Calculated properties

[PET-OMat-S (machine-learned potential)] ordered W0.75Mo0.25B2 in P3m1: B0 = 325 GPa
[MACE-MPA-0 (machine-learned potential)] FePt2Ni2 in R-3m: B0 = 216 GPa
[GGA-PBE] ordered InP0.5Sb0.5 in R-3m: B0 = 56 GPa
[SevenNet-l3i5 (machine-learned potential)] ordered VTa0.5Nb0.5O4 in C222: B0 = 141 GPa
[GGA-PBE] Na3AgLi4Se4 in P-43m: B0 = 32 GPa
[r²SCAN] ZnGe2O5 in Cmcm: B0 = 199 GPa
[MACE-MPA-0+D3(BJ) (machine-learned potential)] ordered Mg0.375Cd0.125Zn0.5O in P3m1: B0 = 125 GPa
[PET-OMat-S (machine-learned potential)] Pt6Ag5Au in I4/mmm: B0 = 144 GPa